[LC-ωPBE-D3(BJ)/SMD//B3LYP-D4] the aqueous cleavage of the Si-N bond of Si(NH2)2F-NHSiH3 (a cluster model of silicon nitride) by NH3, 3 further explicit waters, etchant at 1 mol/L, associative path (remark: this method missed its lab check; the change with temperature is unreliable; probably overstates the barrier, as another protonated group would leave first; ωB97M-V's Si-N barriers are far below those from measured etch rates): log10(k_Eyring/s⁻¹) per bond at 80 °C with 1 mol/L etchant = -0.9
[r2SCAN+rVV10] CHF3 adsorbed on a free monolayer of h-BN, coverage 0.74 per nm², intact: shortest adsorbate-surface H(ads)···B(surf) contact (non-bonded) = 2.86 Å, maximum change in C–F bond length upon adsorption = 0.002 Å, maximum change in C–H bond length upon adsorption = 0.001 Å
[r2SCAN] Y-doped antipolar orthorhombic Pbca ZrO₂ with 6.25% Y on the cation sites and 1.56% charge-compensating O vacancies on the O sites, clamped to the polar phase's (001) plane at -3% biaxial strain, in its own lowest orientation, one quasi-random Zr30Y2O63 cell (remark: not checked against measurements): smallest of the three pseudocubic lattice parameters = 4.935 Å, length of the middle pseudocubic axis = 5.137 Å, largest pseudocubic lattice parameter = 5.332 Å
[r2SCAN] amorphous In-Zn oxide (In:Zn = 1:1), O atom (bonded to 2 In and 2 Zn; to 4 Zn without the defect; 1.55 Å from the defect) at an O vacancy holding one H (charge +1; as H on metal; the missing O was bonded to 3 In and 1 Zn; nearest metals In at 2.0 Å, In at 2.3 Å, In at 2.5 Å, Zn at 2.6 Å and Zn at 2.6 Å) (remark: such values missed their lab check; a learned potential made the glass): ¹⁷O NMR quadrupolar coupling parameter C_Q = -1.91 MHz, quadrupolar asymmetry = 0.34
[LDA] Sb-doped antipolar orthorhombic Pbca ZrO₂ with 6.25% Sb on the cation sites and 1.56% charge-compensating O vacancies on the O sites, stress-free, one quasi-random Zr30Sb2O63 cell (remark: not checked against measurements): E − E_Pca2_1 = -4.7 meV per formula unit
[transition-state theory on r2SCAN+rVV10] bare Ru(0001) slab, reaction Ru(chd)(CO)3 → Ru(chd)(CO)3* (between the inhibitors; Ru(chd)(CO)3 = tricarbonyl(1,3-cyclohexadiene)ruthenium) at a full inhibitor layer of butanal (bound by butanal → C4H7O* + ½ H2; 3.8 per nm²), less one molecule per cell,, 1.57 nm² cell, gas at 10 Pa (remark: not checked against measurements; from a constrained structure, not a true saddle; the inhibitors move aside, over an unknown barrier; the top may be a constrained point on the way into the layer; with estimated vibrations): log10 of the first-order pre-exponential factor for reaction of the adsorbed species in s⁻¹ at 250 °C = 13.5, common logarithm of the forward reaction rate coefficient (per second, from the adsorbed state) at 250 °C = 8.1
[RPBE//r2SCAN+rVV10] Cl/Al(111) with 1.2 Cl atoms nm⁻² adsorbed on the originally clean surface, removal of one surface atom as AlCl(g), 0.83 nm² cell (remark: not checked against measurements; an upper bound): lowest removal energy found among the sites, with any ligands supplied by the surface = 1.88 eV
[HISS] monoclinic GaInO₄Zn (space group P2/m), indium vacancy, with its cations ordered, on the In site with 6 O neighbours at a mean 2.19 Å, net spin 1 μB at charge 0 and 2 μB at charge -1, in a metastable form at charge 0 (remark: may be a broken-symmetry spin state; one charge is never the lowest (negative U); this method missed its lab check): (0/-1) acceptor level above the valence band = 1.19 eV, (0/-1) acceptor level below the conduction band = 2.85 eV
[rev-vdW-DF2] an adlayer of MeCp on Al/Sc-terminated Al3Sc(111), 1.16 nm² cell (remark: not checked against measurements): average formation energy per adsorbate at a coverage of 0.9 nm⁻², relative to gas-phase CH₄ and H₂ = 4.85 eV, average formation energy per adsorbate at a coverage of 1.7 nm⁻², relative to gas-phase CH₄ and H₂ = 4.94 eV, average formation energy per adsorbate at a coverage of 2.6 nm⁻², relative to gas-phase CH₄ and H₂ = 5.08 eV
[HSE06 ΔSCF on r2SCAN+rVV10 geometries] clean α-Al₂O₃(0001) slab, Zn atom (in C2H5Zn; bonded to C, and to 3 O of the surface) of reacted ZnEt2 (split into C2H5Zn (on O) and C2H5 (on Al)), coverage 0.73 per nm² (remark: its lab check passed, but had no case like this; its calibration, in a metal, may not carry over; other products may be lower): Zn 2p3/2 XPS binding energy referred to the vacuum level of the surface before adsorption and calibrated to a single measured peak = 1026.71 eV
[ωB97M-V//r2SCAN+rVV10 with a CCSD(T) cluster correction] 4H-polytype SiC, (0001) surface with bilayer steps, remaining dangling bonds terminated by H, reaction CH3* → CH2* + H* (decomposition of an adsorbed fragment; the group's H moves to a surface C atom that is two bonds from its site) at two neighbouring atoms of a step's edge (C-CH3 and bare C), 2.62 nm² cell (remark: not checked against measurements): energy of reaction = -0.29 eV
[r2SCAN ΔSCF on r2SCAN+rVV10 geometries] Cu(111) (clean surface), Cl atom (bonded to Hf, and to Cu of the surface) of intact adsorbed HfCp2Cl2, coverage 1.14 per nm² (remark: its lab check passed, but had no case like this): Cl 2p3/2 core-electron binding energy (CEBE) from E_F on a scale anchored to one measured line = 198.91 eV
[optB88-vdW//rev-vdW-DF2] SiCl₂I₂ adsorbed on the silicon-terminated (021) face of the C49 polymorph of TiSi₂ (a axis shortest, b axis longest) (remark: the same calculation in rev-vdW-DF2 missed its lab check): ΔE_ads (negative for stable adsorption) = -0.69 eV, reaction energy of formation from gaseous HCl, SiH₄, HI and H₂ = -3.64 eV
[r2SCAN + T-matrix and Boltzmann transport] beta-Ga2O3 (space group C2/m), vacancy on O's site, threefold (two octahedral Ga neighbors) O site, neutral, 1e20 defects/cm³, averaged over directions (remark: this method missed its lab check; probably a little high, from the phonon mesh; a lower structure may have been missed; this charge state may not be the stable one): drop in κ_lat at room temperature = 20 %, added lattice thermal resistivity Δ(1/κ_L) at room temperature = 14 m K/kW
[r2SCAN+rVV10] adsorbate-free α-MoO₃(010), ligand transfer O* + SF4 → O-SF3* + F*, which hands F to a top Mo atom (originally bonded to 6 O), 1.29 nm² cell (remark: not checked against measurements; the slab may be too thin): adsorption energy before reaction (negative if bound) = -0.39 eV, reaction energy ΔE_r from the isolated reactants to the product = 0.22 eV, reaction energy from the separated reactants to the product, at the best site found = 0.14 eV
[ωB97M-V without VV10//ωB97X-D3(BJ)] gaseous tBuNH2, name: tert-butylamine: permanent dipole moment = 1.22 D, orientationally averaged static electronic polarizability = 9.33 Å³